Calculated properties

crystal & space group & system & method & surface energy per unit area [J/m^2] \\
\hline
Ru$_{6}$WTi$_{5}$ (001) surface & Immm, no. 71 & 6.5-Å-thick slab & PET-OMat-S (machine-learned potential) & 2.35 \\